{"compound": "Tb2SnTe", "space_group": "I41/amd", "method": "r2SCAN", "density [g/cm³]": 7.79, "energy above competing phases [meV/atom]": -9, "states at Fermi level [per eV per atom]": 0.15}
{"compound": "Rb3Ta(O2)4 (rubidium tetraperoxotantalate)", "space_group": "I-42m, No. 121", "method": "r2SCAN", "density [g/cm³]": 4.67, "energy above competing phases [meV/atom]": 97, "cohesive energy [eV/atom]": 4.31}